DFT results

| formula | space group | system | theory | remark | result |
|---|---|---|---|---|---|
| GaAs | F-43m | under a constant hydrostatic pressure of 8 GPa, in tension along [100], other stresses relaxed, stress and strain counted from the hydrostatic state | DFT (r2SCAN) | past the first instability in r2SCAN | ρv² of the slowest elastic wave at 27.5% elongation -1.7 GPa |
| W | No. 229 | shear plane (112), shear direction [-1-11], isotropic tension held at 2 GPa, remaining stresses relaxed, with the hydrostatically expanded crystal as the stress and strain reference | DFT (r2SCAN) | - | minimum eigenvalue of the acoustic tensor at 17.5% shear strain 4.8 GPa |
| aluminum nitride AlN | No. 186 | WZ structure, constant hydrostatic P = 8 GPa, tension ∥ [0001], other σ_ij relaxed, σ and ε referenced to the hydrostatic state at P | DFT (r2SCAN) | - | ρv² of the slowest elastic wave at 17.5% elongation 35.0 GPa |
| Cu | No. 225 | fully relaxed (111)[-1-12] shear deformation | DFT (r2SCAN) | past the first instability in r2SCAN | minimum eigenvalue of the acoustic tensor at 14% shear strain -3.7 GPa; minimum eigenvalue of the acoustic tensor at 24.5% shear strain -20.8 GPa |